O on C's site near the interface of SiO2 on the polar faces of 4H-SiC (0.5 Å into the 4H-SiC from interface 1, the Si face, (0001), of 4H-SiC against SiO2, at a site bonded to 4 Si) was studied in HISS (remark: one site in one model; its depth differs with its charge; the same calculation in HSE06 missed its lab check), where its ε(+2/+1) − E_VBM, 4H-SiC equals 1.76 eV and its ε(+1/0) − E_VBM, 4H-SiC equals 2.41 eV.